Calculated properties

At the r2SCAN + transition-state theory level, interstitial H in amorphous InGaZnO4 of low density (5.53 g/cm³) (mean over sites) (remark: a learned potential made the glass; not checked against measurements) shows a log10 proton hopping rate [s⁻¹], lowest-E_a jump to a neighboring O, charge +1, 100 °C of 5.2, a log10 proton hopping rate [s⁻¹], lowest-E_a jump to a neighboring O, charge +1, 250 °C of 7.4 and a log10 proton hopping rate [s⁻¹], lowest-E_a jump to a neighboring O, charge +1, 400 °C of 8.5.
At the HISS + transition-state theory with r2SCAN prefactors level, an interstitial H2 molecule in amorphous Ga2O3 (mean over sites beside voids) (remark: a learned potential made the glass; not checked against measurements) shows a log10 of the lowest-barrier hop's rate per second, charge 0, H2 moving to another site, at 100 °C of -7.8, a log10 of the lowest-barrier hop's rate per second, charge 0, H2 moving to another site, at 250 °C of -2.2 and a log10 of the lowest-barrier hop's rate per second, charge 0, H2 moving to another site, at 400 °C of 0.9.
At the HISS + transition-state theory with r2SCAN prefactors level, interstitial H2 in an amorphous In–Ga–Zn oxide with atomic ratio In:Ga:Zn = 1:1:4 (averaged over sites lining the voids) (remark: a learned potential made the glass; not checked against measurements) shows a log10 of the rate per second for H2 converting to one H on a metal site and a hydroxyl, lowest-barrier path, charge 0, at 100 °C of 6.1, a log10 of the rate per second for H2 converting to one H on a metal site and a hydroxyl, lowest-barrier path, charge 0, at 250 °C of 7.8 and a log10 of the rate per second for H2 converting to one H on a metal site and a hydroxyl, lowest-barrier path, charge 0, at 400 °C of 8.7.
At the r2SCAN + transition-state theory level, an O vacancy holding two H in amorphous In-Ga-Zn oxide (In:Ga:Zn = 1:4:1) (average over sites) (remark: a learned potential made the glass; not checked against measurements) shows a log10 of the hop rate (s⁻¹) for the lowest-barrier H jump between metal atoms, charge state 0, 100 °C of 1.3, a log10 of the hop rate (s⁻¹) for the lowest-barrier H jump between metal atoms, charge state 0, 250 °C of 4.6 and a log10 of the hop rate (s⁻¹) for the lowest-barrier H jump between metal atoms, charge state 0, 400 °C of 6.5.
At the DD-PBE0 + transition-state theory with r2SCAN prefactors level, an interstitial H2 molecule in amorphous In-Ga-Zn oxide (In:Ga:Zn = 1:1:2) (mean over sites beside voids) (remark: a learned potential made the glass; not checked against measurements) shows a log10 of the rate per second for H2 converting to one H on a metal site and a hydroxyl, lowest-barrier path, charge 0, at 100 °C of 5.5, a log10 of the rate per second for H2 converting to one H on a metal site and a hydroxyl, lowest-barrier path, charge 0, at 250 °C of 7.3 and a log10 of the rate per second for H2 converting to one H on a metal site and a hydroxyl, lowest-barrier path, charge 0, at 400 °C of 8.3.
At the r2SCAN + transition-state theory level, interstitial H2 in an amorphous In–Ga–Zn oxide with atomic ratio In:Ga:Zn = 3:1:1 (averaged over sites lining the voids) (remark: a learned potential made the glass; not checked against measurements) shows a log10 of the rate per second for H2 converting to one H on a metal site and a hydroxyl, lowest-barrier path, charge 0, at 100 °C of 6.1, a log10 of the rate per second for H2 converting to one H on a metal site and a hydroxyl, lowest-barrier path, charge 0, at 250 °C of 7.8 and a log10 of the rate per second for H2 converting to one H on a metal site and a hydroxyl, lowest-barrier path, charge 0, at 400 °C of 8.8.
At the HSE06 + transition-state theory with r2SCAN prefactors level, an interstitial H2 molecule in amorphous Ga-Zn oxide (Ga:Zn = 1:2) (mean over sites beside voids) (remark: a learned potential made the glass; not checked against measurements) shows a log10 of the lowest-barrier hop's rate per second, charge 0, H2 moving to another site, at 100 °C of 0.0, a log10 of the lowest-barrier hop's rate per second, charge 0, H2 moving to another site, at 250 °C of 3.4 and a log10 of the lowest-barrier hop's rate per second, charge 0, H2 moving to another site, at 400 °C of 5.4.
At the DD-PBE0 + transition-state theory with r2SCAN prefactors level, an O vacancy with two H inside, in amorphous InGaO (cation ratio In:Ga = 1:2) (average over sites) (remark: a learned potential made the glass; not checked against measurements; a larger cell would probably lower r2SCAN's barrier at some sites) shows a log10 rate constant (s⁻¹) for the lowest-barrier formation of H2 from two metal-bound H, q = 0, T = 100 °C of -11.8, a log10 rate constant (s⁻¹) for the lowest-barrier formation of H2 from two metal-bound H, q = 0, T = 250 °C of -4.4 and a log10 rate constant (s⁻¹) for the lowest-barrier formation of H2 from two metal-bound H, q = 0, T = 400 °C of -0.2.
According to HSE06 + transition-state theory with r2SCAN prefactors, interstitial H in amorphous In-Ga-Zn oxide (In:Ga:Zn = 1:3:6) (mean over sites) (remark: a learned potential made the glass; not checked against measurements) has a log10 proton hopping rate [s⁻¹], lowest-E_a jump to a neighboring O, charge +1, 100 °C of 4.5, a log10 proton hopping rate [s⁻¹], lowest-E_a jump to a neighboring O, charge +1, 250 °C of 7.0 and a log10 proton hopping rate [s⁻¹], lowest-E_a jump to a neighboring O, charge +1, 400 °C of 8.4.
According to HSE06 + transition-state theory with r2SCAN prefactors, interstitial hydrogen in amorphous In2O3 (average over sites) (remark: a learned potential made the glass; not checked against measurements) has a log10 proton hopping rate [s⁻¹], lowest-E_a jump to a neighboring O, charge +1, 100 °C of 6.6, a log10 proton hopping rate [s⁻¹], lowest-E_a jump to a neighboring O, charge +1, 250 °C of 8.4 and a log10 proton hopping rate [s⁻¹], lowest-E_a jump to a neighboring O, charge +1, 400 °C of 9.3.
At the HISS + transition-state theory with r2SCAN prefactors level, interstitial molecular H2 in amorphous indium zinc oxide (In:Zn = 5:1) (averaged over sites lining the voids) (remark: a learned potential made the glass; not checked against measurements) shows a log10 of the rate per second for H2 converting to one H on a metal site and a hydroxyl, lowest-barrier path, charge 0, at 100 °C of 2.4, a log10 of the rate per second for H2 converting to one H on a metal site and a hydroxyl, lowest-barrier path, charge 0, at 250 °C of 5.3 and a log10 of the rate per second for H2 converting to one H on a metal site and a hydroxyl, lowest-barrier path, charge 0, at 400 °C of 6.9.
At the DD-PBE0 + transition-state theory with r2SCAN prefactors level, hydrogen interstitial defect in a-In-Zn-O, In/Zn = 2/1 (average over sites) (remark: a learned potential made the glass; not checked against measurements; in r2SCAN it would probably ionise first at some sites; a larger cell would probably lower r2SCAN's barrier at some sites) shows a log10 of the hop rate (s⁻¹) for the lowest-barrier H jump between metal atoms, charge state -1, 100 °C of 0.1, a log10 of the hop rate (s⁻¹) for the lowest-barrier H jump between metal atoms, charge state -1, 250 °C of 3.9 and a log10 of the hop rate (s⁻¹) for the lowest-barrier H jump between metal atoms, charge state -1, 400 °C of 5.9.
According to HSE06 (relaxed in HSE06) + transition-state theory with r2SCAN prefactors, an interstitial H2 molecule in amorphous In-Ga-Zn oxide (In:Ga:Zn = 2:1:1) (mean over sites beside voids) (remark: a learned potential made the glass; not checked against measurements) has a log10 of the rate per second for H2 converting to one H on a metal site and a hydroxyl, lowest-barrier path, charge 0, at 100 °C of 5.9, a log10 of the rate per second for H2 converting to one H on a metal site and a hydroxyl, lowest-barrier path, charge 0, at 250 °C of 7.6 and a log10 of the rate per second for H2 converting to one H on a metal site and a hydroxyl, lowest-barrier path, charge 0, at 400 °C of 8.6.
At the HISS + transition-state theory with r2SCAN prefactors level, interstitial H2 in an amorphous In–Ga–Zn oxide with atomic ratio In:Ga:Zn = 3:2:1 (averaged over sites lining the voids) (remark: a learned potential made the glass; not checked against measurements) shows a log10 of the rate per second for H2 converting to one H on a metal site and a hydroxyl, lowest-barrier path, charge 0, at 100 °C of 4.4, a log10 of the rate per second for H2 converting to one H on a metal site and a hydroxyl, lowest-barrier path, charge 0, at 250 °C of 6.6 and a log10 of the rate per second for H2 converting to one H on a metal site and a hydroxyl, lowest-barrier path, charge 0, at 400 °C of 7.8.
At the HSE06 (relaxed in HSE06) + transition-state theory with r2SCAN prefactors level, V_O in a-Ga-Zn-O (Ga:Zn = 2:1) (average over sites) (remark: a learned potential made the glass; not checked against measurements; in r2SCAN it would probably ionise first at most sites; a larger cell would probably lower r2SCAN's barrier at some sites) shows a log10 of the vacancy jump rate in Hz at 100 °C, lowest-barrier jump, charge state 0 of -10.6, a log10 of the vacancy jump rate in Hz at 250 °C, lowest-barrier jump, charge state 0 of -3.6 and a log10 of the vacancy jump rate in Hz at 400 °C, lowest-barrier jump, charge state 0 of 0.3.
At the HSE06 (relaxed in HSE06) + transition-state theory with r2SCAN prefactors level, V_OH defect (one H inside an O vacancy) in a-In-Ga-Zn-O with In:Ga:Zn = 1:3:2 (average over sites) (remark: a learned potential made the glass; not checked against measurements) shows a log10(rate/s⁻¹) at T = 100 °C, hydroxyl formation from H bound to metal, lowest-barrier hop, defect charge +1 of -2.5, a log10(rate/s⁻¹) at T = 250 °C, hydroxyl formation from H bound to metal, lowest-barrier hop, defect charge +1 of 2.0 and a log10(rate/s⁻¹) at T = 400 °C, hydroxyl formation from H bound to metal, lowest-barrier hop, defect charge +1 of 4.5.
At the HSE06 + transition-state theory with r2SCAN prefactors level, hydrogen interstitial defect in a-In-Ga-O, In/Ga = 2/1 (average over sites) (remark: a learned potential made the glass; not checked against measurements; in r2SCAN it would probably ionise first at some sites) shows a log10 of the hop rate (s⁻¹) for the lowest-barrier H jump between metal atoms, charge state -1, 100 °C of 2.6, a log10 of the hop rate (s⁻¹) for the lowest-barrier H jump between metal atoms, charge state -1, 250 °C of 5.7 and a log10 of the hop rate (s⁻¹) for the lowest-barrier H jump between metal atoms, charge state -1, 400 °C of 7.3.
At the HSE06 (relaxed in HSE06) + transition-state theory with r2SCAN prefactors level, oxygen vacancy in amorphous In–Ga–Zn–O (In:Ga:Zn = 1:2:1) (average over sites) (remark: a learned potential made the glass; not checked against measurements; in r2SCAN it would probably ionise first at most sites; a larger cell would probably lower r2SCAN's barrier at some sites) shows a log10 of the vacancy jump rate in Hz at 100 °C, lowest-barrier jump, charge state 0 of -9.9, a log10 of the vacancy jump rate in Hz at 250 °C, lowest-barrier jump, charge state 0 of -3.1 and a log10 of the vacancy jump rate in Hz at 400 °C, lowest-barrier jump, charge state 0 of 0.7.
According to HSE06 + transition-state theory with r2SCAN prefactors, V_OH defect (one H inside an O vacancy) in a-In-Ga-Zn-O with In:Ga:Zn = 4:1:1 (average over sites) (remark: a learned potential made the glass; not checked against measurements; in r2SCAN it would probably ionise first at some sites) has a log10 of the hop rate (s⁻¹) for the lowest-barrier H jump between metal atoms, charge state +1, 100 °C of -8.0, a log10 of the hop rate (s⁻¹) for the lowest-barrier H jump between metal atoms, charge state +1, 250 °C of -1.8 and a log10 of the hop rate (s⁻¹) for the lowest-barrier H jump between metal atoms, charge state +1, 400 °C of 1.6.
According to r2SCAN + transition-state theory, H interstitial in amorphous In-Ga-Zn-O (In:Ga:Zn = 2:2:1) (average over sites) (remark: a learned potential made the glass; not checked against measurements; in r2SCAN it would probably ionise first at some sites) has a log10 of the hop rate (s⁻¹) for the lowest-barrier H jump between metal atoms, charge state -1, 100 °C of 4.6, a log10 of the hop rate (s⁻¹) for the lowest-barrier H jump between metal atoms, charge state -1, 250 °C of 7.0 and a log10 of the hop rate (s⁻¹) for the lowest-barrier H jump between metal atoms, charge state -1, 400 °C of 8.4.
At the HSE06 + transition-state theory with r2SCAN prefactors level, an interstitial H2 molecule in amorphous In-Zn oxide (In:Zn = 1:3) (mean over sites beside voids) (remark: a learned potential made the glass; not checked against measurements) shows a log10 of the lowest-barrier hop's rate per second, charge 0, H2 moving to another site, at 100 °C of 0.6, a log10 of the lowest-barrier hop's rate per second, charge 0, H2 moving to another site, at 250 °C of 4.1 and a log10 of the lowest-barrier hop's rate per second, charge 0, H2 moving to another site, at 400 °C of 6.0.
According to DD-PBE0 + transition-state theory with r2SCAN prefactors, interstitial H in amorphous In-Ga oxide (In:Ga = 1:1) (mean over sites) (remark: a learned potential made the glass; not checked against measurements; in r2SCAN it would probably ionise first at some sites) has a log10 of the hop rate (s⁻¹) for the lowest-barrier H jump between metal atoms, charge state -1, 100 °C of 2.1, a log10 of the hop rate (s⁻¹) for the lowest-barrier H jump between metal atoms, charge state -1, 250 °C of 5.2 and a log10 of the hop rate (s⁻¹) for the lowest-barrier H jump between metal atoms, charge state -1, 400 °C of 7.0.
At the HSE06 (relaxed in HSE06) + transition-state theory with r2SCAN prefactors level, interstitial molecular H2 in amorphous indium zinc oxide (In:Zn = 1:5) (averaged over sites lining the voids) (remark: a learned potential made the glass; not checked against measurements) shows a log10 of the rate per second for H2 converting to one H on a metal site and a hydroxyl, lowest-barrier path, charge 0, at 100 °C of 6.4, a log10 of the rate per second for H2 converting to one H on a metal site and a hydroxyl, lowest-barrier path, charge 0, at 250 °C of 8.0 and a log10 of the rate per second for H2 converting to one H on a metal site and a hydroxyl, lowest-barrier path, charge 0, at 400 °C of 8.8.
According to HSE06 (relaxed in HSE06) + transition-state theory with r2SCAN prefactors, hydrogen interstitial defect in a-In-Ga-O, In/Ga = 1/5 (average over sites) (remark: a learned potential made the glass; not checked against measurements; in r2SCAN it would probably ionise first at some sites) has a log10 of the hop rate (s⁻¹) for the lowest-barrier H jump between metal atoms, charge state -1, 100 °C of 2.4, a log10 of the hop rate (s⁻¹) for the lowest-barrier H jump between metal atoms, charge state -1, 250 °C of 5.5 and a log10 of the hop rate (s⁻¹) for the lowest-barrier H jump between metal atoms, charge state -1, 400 °C of 7.2.
At the HSE06 (relaxed in HSE06) + transition-state theory with r2SCAN prefactors level, an O vacancy holding two H in amorphous Ga-Zn oxide (Ga:Zn = 5:1) (mean over sites) (remark: a learned potential made the glass; not checked against measurements) shows a common logarithm of the lowest-barrier rate per second for one of two metal-bound H moving to form a hydroxyl, the other H staying on metal, q = 0, 100 °C of -5.4, a common logarithm of the lowest-barrier rate per second for one of two metal-bound H moving to form a hydroxyl, the other H staying on metal, q = 0, 250 °C of -0.1 and a common logarithm of the lowest-barrier rate per second for one of two metal-bound H moving to form a hydroxyl, the other H staying on metal, q = 0, 400 °C of 2.9.
According to r2SCAN + transition-state theory, hydrogen interstitial defect in a-Ga-Zn-O, Ga/Zn = 1/5 (average over sites) (remark: a learned potential made the glass; not checked against measurements) has a log10 of the hop rate (s⁻¹) for the lowest-barrier H jump between metal atoms, charge state -1, 100 °C of 2.7, a log10 of the hop rate (s⁻¹) for the lowest-barrier H jump between metal atoms, charge state -1, 250 °C of 5.7 and a log10 of the hop rate (s⁻¹) for the lowest-barrier H jump between metal atoms, charge state -1, 400 °C of 7.4.
At the DD-PBE0 + transition-state theory with r2SCAN prefactors level, oxygen vacancy in amorphous In–Ga–Zn–O (In:Ga:Zn = 2:1:2) (average over sites) (remark: a learned potential made the glass; not checked against measurements; in r2SCAN it would probably ionise first at most sites; a larger cell would probably lower r2SCAN's barrier at most sites) shows a log10 of the vacancy jump rate in Hz at 100 °C, lowest-barrier jump, charge state 0 of -13.8, a log10 of the vacancy jump rate in Hz at 250 °C, lowest-barrier jump, charge state 0 of -5.8 and a log10 of the vacancy jump rate in Hz at 400 °C, lowest-barrier jump, charge state 0 of -1.3.
At the HSE06 + transition-state theory with r2SCAN prefactors level, interstitial H in amorphous In-Zn oxide (In:Zn = 1:1) (mean over sites) (remark: a learned potential made the glass; not checked against measurements) shows a log10 proton hopping rate [s⁻¹], lowest-E_a jump to a neighboring O, charge +1, 100 °C of 4.5, a log10 proton hopping rate [s⁻¹], lowest-E_a jump to a neighboring O, charge +1, 250 °C of 6.9 and a log10 proton hopping rate [s⁻¹], lowest-E_a jump to a neighboring O, charge +1, 400 °C of 8.1.
At the HSE06 (relaxed in HSE06) + transition-state theory with r2SCAN prefactors level, an O vacancy holding one H in amorphous Ga-Zn oxide (Ga:Zn = 1:1) (mean over sites) (remark: a learned potential made the glass; not checked against measurements) shows a log10(rate/s⁻¹) at T = 100 °C, hydroxyl formation from H bound to metal, lowest-barrier hop, defect charge +1 of -4.9, a log10(rate/s⁻¹) at T = 250 °C, hydroxyl formation from H bound to metal, lowest-barrier hop, defect charge +1 of 0.3 and a log10(rate/s⁻¹) at T = 400 °C, hydroxyl formation from H bound to metal, lowest-barrier hop, defect charge +1 of 3.2.
According to DD-PBE0 + transition-state theory with r2SCAN prefactors, oxygen vacancy in amorphous In–Ga–Zn–O (In:Ga:Zn = 2:1:3) (average over sites) (remark: a learned potential made the glass; not checked against measurements) has a log10 of the vacancy jump rate in Hz at 100 °C, lowest-barrier jump, charge state +2 of 5.5, a log10 of the vacancy jump rate in Hz at 250 °C, lowest-barrier jump, charge state +2 of 7.7 and a log10 of the vacancy jump rate in Hz at 400 °C, lowest-barrier jump, charge state +2 of 8.8.
According to HISS + transition-state theory with r2SCAN prefactors, an O vacancy holding two H in amorphous In-Ga oxide (In:Ga = 3:1) (mean over sites) (remark: a learned potential made the glass; not checked against measurements; in r2SCAN it would probably ionise first at some sites; a larger cell would probably lower r2SCAN's barrier at most sites) has a common logarithm of the lowest-barrier rate per second for one of two metal-bound H moving to form a hydroxyl, the other H staying on metal, q = 0, 100 °C of -4.3, a common logarithm of the lowest-barrier rate per second for one of two metal-bound H moving to form a hydroxyl, the other H staying on metal, q = 0, 250 °C of 0.7 and a common logarithm of the lowest-barrier rate per second for one of two metal-bound H moving to form a hydroxyl, the other H staying on metal, q = 0, 400 °C of 3.6.
According to r2SCAN + transition-state theory, V_OH defect (one H inside an O vacancy) in a-In-Ga-Zn-O with In:Ga:Zn = 3:1:2 (average over sites) (remark: a learned potential made the glass; not checked against measurements; in r2SCAN it would probably ionise first at some sites) has a log10 of the hop rate (s⁻¹) for the lowest-barrier H jump between metal atoms, charge state +1, 100 °C of -8.4, a log10 of the hop rate (s⁻¹) for the lowest-barrier H jump between metal atoms, charge state +1, 250 °C of -2.4 and a log10 of the hop rate (s⁻¹) for the lowest-barrier H jump between metal atoms, charge state +1, 400 °C of 1.0.